MgCoMn3O8 (R-3m) | r2SCAN+U | μ_Co -2.60 Bohr magnetons | μ_Mn 2.70 Bohr magnetons
LiCeTiO4 (P4/nmm) | r2SCAN+U | μ_Ce 0.93 Bohr magnetons
NbFeRh2 (P4/mmm) | r²SCAN | μ_Nb -0.39 Bohr magnetons | μ_Fe 2.92 Bohr magnetons | μ_Rh 0.20 Bohr magnetons
RbEuCl3 (Pnma) | r2SCAN+rVV10 | μ_Eu 6.86 Bohr magnetons